crystal; symmetry; theory; lowest optical phonon at the zone centre (negative if imaginary) [cm⁻¹]
AgFe2IO6; R3; HSE06; 82.23